| formula | space group | system | method | remark | electron affinity χ [eV] |
|---|---|---|---|---|---|
| HBiSe2O6 | No. 36 | atomically thin sheet, layer count 1 | rVV10 | doubtful | 2.98 |
| ZrHfSSe3 | - | atomically thin sheet | r²SCAN+D3(BJ)-ATM | - | 5.09 |